formula, space group, case, method, surface energy per unit area [J m-2], measured
L10 NiCu, P4/mmm, "(110) surface, 7.0 Å film", MACE-MPA-0 (machine-learned potential), 1.84, -
3C-gallium phosphide (110), -, 15.6 Å thin film, PET-OMAD-S (machine-learned potential), 0.88, "surface energy 0.94 J/m² ((110) face, fracture energy, fracture experiments)"